Computed values

Calculations on the (110) surface of YTa2N4 (Cmcm) with DFT (r2SCAN) yield an E_surf of 1.71 J m⁻².